We ran LAK on r²SCAN geometries on an O atom (bonded to 2 Ga; 2.00 Å from the defect) at interstitial H (charge -1; as a hydroxyl; nearest metals Ga at 2.4 Å, Ga at 2.6 Å, Ga at 3.0 Å, Ga at 3.4 Å and Ga at 3.4 Å) in Ga2O3 in the amorphous phase (remark: such values missed their lab check; a learned potential made the glass; metals trap two of the electrons; includes a lasting rearrangement of the glass) and found that its quadrupole coupling C_Q of ¹⁷O is 4.71 MHz. We ran LAK on r²SCAN geometries on an O atom (bonded to 4 In; 2.63 Å from the defect) at an O vacancy holding two H (charge 0; as two H on metals; the missing O was bonded to 3 In and 1 Ga; nearest metals In at 2.1 Å, Ga at 2.2 Å, In at 2.4 Å, In at 2.4 Å and Ga at 3.7 Å) in amorphous In-Ga-Zn oxide (In:Ga:Zn = 3:2:1) (remark: such values missed their lab check; a learned potential made the glass; the sign means little, as η is near 1) and found that its quadrupole coupling C_Q of ¹⁷O is 1.69 MHz. When an O atom (bonded to 2 Ga and 2 Zn at 1.88 to 2.24 Å) in amorphous gallium zinc oxide with an atomic Ga:Zn ratio of 2:1 (pristine, quenched model 6) is calculated with r²SCAN with semicore states (remark: such values missed their lab check; a learned potential made the glass), the quadrupole coupling C_Q of ¹⁷O is -2.82 MHz. When an O atom (bonded to 3 In and 1 Ga; 3.53 Å from the defect) at an O vacancy holding two H (charge +2; as one H on metal and a hydroxyl; the missing O was bonded to 1 In and 2 Ga; nearest metals Ga at 1.8 Å, Ga at 2.0 Å, In at 2.6 Å, In at 3.3 Å and In at 3.3 Å) in amorphous indium gallium oxide with an atomic In:Ga ratio of 2:1 is calculated with HSE06 on r²SCAN geometries (remark: such values missed their lab check; a learned potential made the glass; includes a lasting rearrangement of the glass), the quadrupole coupling C_Q of ¹⁷O is -3.83 MHz. We ran LAK on r²SCAN geometries on an O atom (bonded to 3 In and 1 Ga; 3.52 Å from the defect) at an O vacancy holding one H (charge +1; as H on metal; the missing O was bonded to 3 In and 1 Ga; nearest metals Ga at 2.0 Å, In at 2.1 Å, In at 2.2 Å, In at 2.4 Å and In at 3.6 Å) in amorphous indium gallium oxide with an atomic In:Ga ratio of 3:1 (remark: such values missed their lab check; a learned potential made the glass) and found that its quadrupole coupling C_Q of ¹⁷O is -2.21 MHz. We ran r²SCAN with semicore states on an O atom (bonded to 1 In, 1 Ga and 1 Zn at 1.83 to 2.10 Å) in amorphous In-Ga-Zn oxide (In:Ga:Zn = 1:3:6) (defect-free, quenched sample 7) (remark: such values missed their lab check; a learned potential made the glass; the sign means little, as η is near 1) and found that its quadrupole coupling C_Q of ¹⁷O is 4.11 MHz. When an O atom (bonded to 1 In, 1 Ga and 2 Zn; 2.91 Å from the defect) at an O vacancy (charge 0; the missing O was bonded to 3 In and 1 Zn; nearest metals In at 1.9 Å, Zn at 2.3 Å, In at 2.4 Å, In at 2.5 Å and Zn at 2.8 Å) in amorphous phase of In-Ga-Zn-O with 2:1:3 cation stoichiometry is calculated with HSE06 on r²SCAN geometries (remark: such values missed their lab check; a learned potential made the glass; it may ionize in a larger cell), the quadrupole coupling C_Q of ¹⁷O is -2.45 MHz. We ran DFT (r2SCAN) on an O atom (bonded to 3 In and 1 Zn; 3.29 Å from the defect) at interstitial H (charge +1; as a hydroxyl; nearest metals Zn at 2.5 Å, Zn at 2.6 Å, Zn at 2.6 Å, Zn at 2.7 Å and Zn at 2.9 Å) in amorphous indium zinc oxide with an atomic In:Zn ratio of 1:2 (remark: such values missed their lab check; a learned potential made the glass) and found that its quadrupole coupling C_Q of ¹⁷O is 2.04 MHz and its field-gradient asymmetry η is 0.65. We ran LAK on r²SCAN geometries on an O atom (bonded to 3 Ga at 1.82 to 1.99 Å) in amorphous indium gallium oxide with an atomic In:Ga ratio of 1:5 (pristine, quenched model 6) (remark: such values missed their lab check; a learned potential made the glass) and found that its quadrupole coupling C_Q of ¹⁷O is 5.00 MHz. When an O atom (bonded to 3 In and 1 Zn at 2.07 to 2.20 Å) in amorphous In-Ga-Zn oxide (In:Ga:Zn = 2:1:1) (defect-free, quenched sample 8) is calculated with LAK on r²SCAN geometries (remark: such values missed their lab check; a learned potential made the glass), the quadrupole coupling C_Q of ¹⁷O is -1.69 MHz. We ran LAK on r²SCAN geometries on an O atom (bonded to 4 Zn at 1.91 to 2.24 Å) in amorphous indium zinc oxide with an atomic In:Zn ratio of 1:5 (pristine, quenched model 4) (remark: such values missed their lab check; a learned potential made the glass) and found that its quadrupole coupling C_Q of ¹⁷O is 3.54 MHz. When an O atom (bonded to 3 In and 1 Zn; 3.33 Å from the defect) at an O vacancy holding two H (charge +2; as one H on metal and a hydroxyl; the missing O was bonded to 4 Zn; nearest metals Zn at 1.9 Å, Zn at 1.9 Å, Zn at 2.1 Å, Zn at 3.2 Å and Zn at 3.4 Å) in amorphous indium zinc oxide with an atomic In:Zn ratio of 1:3 is calculated with DFT (r2SCAN) (remark: such values missed their lab check; a learned potential made the glass; the sign means little, as η is near 1), the quadrupole coupling C_Q of ¹⁷O is 1.96 MHz and the field-gradient asymmetry η is 0.92.